Calculations on the reaction Si-CH3 + H2 → Si-H + CH4 of one molecule with one Si-CH3 bond in low-k organosilicate glass (SiCOH) with a 2:3 CH3:Si ratio (Si27C18O45H54 supercell) (scission of a representative 1.84 Å bond, with 3 O and 1 C around the attacked silicon and 3 H and 1 Si around the leaving carbon, whose other bonds lie 110°, 110° and 111° from it) with r2SCAN+rVV10 (remark: this method missed its lab check on reaction energies; the glass is a bond-switching model) yield a change in Gibbs free energy for reaction plus byproduct release to the gas at 1 bar per gaseous species and 25 °C of 0.08 eV, a change in Gibbs free energy for reaction plus byproduct release to the gas at 1 bar per gaseous species and 400 °C of 0.04 eV and a change in Gibbs free energy for reaction plus byproduct release to the gas at 1 bar per gaseous species and 900 °C of 0.04 eV. With r2SCAN+rVV10, we obtain for the reaction B-O + H2O → B-OH + H-O of one molecule with one B-O bond in BPSG oxide with atomic ratios B/Si = 3/14 and P/Si = 2/14 (simulation cell Si28B6P4O75) (one representative 1.35 Å B–O bond in a 142° B–O–Si linkage, with 3 O ligands on the attacked B and 1 B and 1 Si on the leaving O) (remark: this method missed its lab check on reaction energies; the glass is a bond-switching model) a ΔG_rxn (25 °C, each gas at 1 bar) of 0.30 eV, a ΔG_rxn (400 °C, each gas at 1 bar) of 0.89 eV and a ΔG_rxn (900 °C, each gas at 1 bar) of 1.63 eV. With r2SCAN+rVV10, we obtain for the reaction Si-O + H2O → Si-OH + H-O of one molecule with one Si-O bond in non-crystalline SiO2 with 1 mol of OH per 6 mol of Si (simulation cell Si36O75H6) (breaking one 1.64 Å bond, chosen for its low saddle-point energy, between an attacked Si with 4 O ligands and a leaving O linking 2 Si at an angle of 120°) (remark: this method missed its lab check on reaction energies; the glass is a bond-switching model) a ΔG_rxn (25 °C, each gas at 1 bar) of 0.05 eV, a ΔG_rxn (400 °C, each gas at 1 bar) of 0.66 eV and a ΔG_rxn (900 °C, each gas at 1 bar) of 1.44 eV. Calculations on the reaction Si-N + HF → Si-F + H-N of one molecule with one Si-N bond in amorphous Si2N2O network (single site selected for low ETS, d(Si–N) = 1.73 Å, attacked Si bonded to 3 O + 1 N, leaving N to 3 Si, ∠Si–N–Si = 116° and 123° from this bond) with r2SCAN+rVV10 (remark: this method missed its lab check on reaction energies; a learned potential made the glass; the attacked bond doesn't fully break) yield a ΔG_rxn (25 °C, each gas at 1 bar) of 0.03 eV, a ΔG_rxn (400 °C, each gas at 1 bar) of 0.63 eV and a ΔG_rxn (900 °C, each gas at 1 bar) of 1.41 eV.